Simulation summary

Compound	Case	Theory	Remark	Result
step in which adsorbed CH2CH and adsorbed O react to give adsorbed CH2C and adsorbed OH on Ir(211)	-	rev-vdW-DF2	-	C-H distance in the transition state (breaking bond) 1.36 Å; H-O distance in the transition state (forming bond) 1.30 Å; magnitude of the transition state's imaginary frequency (rigid slab) 1573 cm-1; net Bader charge on the adsorbate in the transition state -0.85 e; zero-point correction to the forward barrier -0.16 eV
CH3OH_ad → CH2OH_ad + H_ad on δ-Ni2Si (100) (Ni-terminated, axes b < a < c)	-	rev-vdW-DF2	-	C-H distance in the transition state (breaking bond) 1.61 Å; magnitude of the transition state's imaginary frequency (rigid slab) 942 cm-1; net Bader charge on the adsorbate in the transition state -0.14 e; zero-point correction to the forward barrier -0.16 eV
loss of one H atom from adsorbed CH3C(O)2CHC(CH)O to the Mo(110) surface, leaving CH3C(O)2CHC(C)O* and H*	-	rev-vdW-DF2	-	C-H distance in the transition state (breaking bond) 1.64 Å; magnitude of the transition state's imaginary frequency (rigid slab) 1061 cm-1; net Bader charge on the adsorbate in the transition state -2.81 e; zero-point correction to the forward barrier -0.12 eV
the reaction cyclo[C(CHC)CH(O)CCHCHCH]* → cyclo[C(CHC)CCHCHCCH(O)]* + H* on Ru(10-15)	-	rev-vdW-DF2	-	C-H distance in the transition state (breaking bond) 1.60 Å; magnitude of the transition state's imaginary frequency (rigid slab) 991 cm-1; net Bader charge on the adsorbate in the transition state -1.75 e; zero-point correction to the forward barrier -0.16 eV
reaction Rh(cod)(Cp)* → Rh(cyclo[CCHCHCHCH])(cod)* + H* on Rh(111) precovered with 3.8 NH per nm²	1.57 nm² cell, cod: 1,5-cyclooctadiene	rev-vdW-DF2	-	C-H distance in the transition state (breaking bond) 1.54 Å; magnitude of the transition state's imaginary frequency (rigid slab) 724 cm-1; net Bader charge on the adsorbate in the transition state -0.06 e; zero-point correction to the forward barrier -0.23 eV
reaction NiCp2* → Ni(cyclo[CCHCHCHCH])(Cp)* + H* on Ni/Si-terminated NiSi(111) precovered with 1.9 (Cp) per nm²	supercell area of 1.54 nm²	rev-vdW-DF2	-	C-H distance in the transition state (breaking bond) 1.57 Å; magnitude of the transition state's imaginary frequency (rigid slab) 868 cm-1; net Bader charge on the adsorbate in the transition state -0.86 e; zero-point correction to the forward barrier -0.19 eV
CH2CH* decomposition to C2H2* + H* on the Si termination of C49-TiSi2(021) in the a < c < b cell setting	-	rev-vdW-DF2	-	C-H distance in the transition state (breaking bond) 1.62 Å; magnitude of the transition state's imaginary frequency (rigid slab) 887 cm-1; net Bader charge on the adsorbate in the transition state -1.88 e; zero-point correction to the forward barrier -0.20 eV
loss of one H atom from adsorbed CH3 to the Ni(111) surface, leaving CH2* and H*	-	rev-vdW-DF2	-	C-H distance in the transition state (breaking bond) 1.74 Å; magnitude of the transition state's imaginary frequency (rigid slab) 795 cm-1; net Bader charge on the adsorbate in the transition state -0.36 e; zero-point correction to the forward barrier -0.14 eV
CH2OH* → CHOH* + H* on Al/Rh-terminated RhAl(110)	-	rev-vdW-DF2	-	C-H distance in the transition state (breaking bond) 1.63 Å; magnitude of the transition state's imaginary frequency (rigid slab) 759 cm-1; net Bader charge on the adsorbate in the transition state -0.51 e; zero-point correction to the forward barrier -0.15 eV
reaction Ti(N(CH3)2)4* → Ti(CH3NCH2)(N(CH3)2)3* + H* on Al-terminated γ-TiAl(110)	-	rev-vdW-DF2	DFT didn't follow the whole path	C-H distance in the transition state (breaking bond) 1.57 Å; magnitude of the transition state's imaginary frequency (rigid slab) 1104 cm-1; net Bader charge on the adsorbate in the transition state -1.37 e; zero-point correction to the forward barrier -0.21 eV
CH3CH(CH2)CH3* → CH3C(CH2)CH3* + H* on the Al-terminated Al3Ta(110) surface	-	rev-vdW-DF2	-	C-H distance in the transition state (breaking bond) 2.03 Å; magnitude of the transition state's imaginary frequency (rigid slab) 210 cm-1; net Bader charge on the adsorbate in the transition state -0.82 e; zero-point correction to the forward barrier -0.15 eV
reaction CH* → C* + H* on Si-terminated tetragonal WSi2(112)	-	rev-vdW-DF2	-	C-H distance in the transition state (breaking bond) 1.84 Å; magnitude of the transition state's imaginary frequency (rigid slab) 773 cm-1; net Bader charge on the adsorbate in the transition state -2.14 e; zero-point correction to the forward barrier -0.17 eV